Computed values

When B_Ga-Li_Ga in wurtzite gallium(III) nitride (P6_3mc, #186) (charge -1, C1 symmetry, local vibrational mode: the highest of 9) is calculated with DFT-r2SCAN (remark: may lie within the host's longitudinal optical band), the harmonic vibrational frequency shift on substituting ¹⁰B for the defect's ¹¹B is 19.2 1/cm. We ran DFT-r2SCAN on a complex of a substitutional Mg impurity at the Si site and a substitutional vanadium impurity at the Si site in 4H-silicon carbide (P6_3mc, #186) (4H polytype, charge -1, Cs symmetry, local vibrational mode: the 3rd highest of 5, mostly of atoms other than the defect's Mg, in a phonon gap) (remark: its lab check passed, but had no case like this; the structure may be metastable in r2SCAN) and found that its Δω_harm (²⁴Mg → ²⁶Mg at the defect Mg) is -1.8 1/cm.